Computed values

Task: estimate the r2SCAN result for ordered CoSi0.5Ge0.5 (#4).
Answer: E_mix (ref. CoSi and CoGe, both P213) 27.30 meV per atom